## amorphous In-Ga-Zn oxide (In:Ga:Zn = 2:1:3), 12 O atoms (those within 4 Å of the defect) at an O vacancy (charge +2; the missing O was bonded to 3 In and 1 Zn; nearest metals In at 2.3 Å, In at 2.3 Å, In at 2.4 Å, Zn at 2.8 Å and Zn at 3.3 Å)
DFT-r2SCAN results
remark: not checked against measurements; a learned potential made the glass; without the cell's charged background, about 0.2 eV higher per unit of positive charge
initial-state contribution to the mean oxygen 1s binding-energy shift from the same atoms in the absence of the defect: 0.14 eV